DFT results

PBEsol run on trigonal MoAlGe (P3212), under biaxial strain of +1.2% in the (0001) plane finished: cell volume per atom = 15.1 Å3/atom
PET-MAD-S 1.6 (machine-learned potential) run on B2 ruthenium aluminide (Pm-3m), keeping the RuGa lattice finished: longitudinal wave velocity of the polycrystalline aggregate = 6.367 km s⁻¹, transverse elastic wave velocity in the polycrystal = 3.574 km s⁻¹, Debye temperature derived from elastic moduli = 497.6 K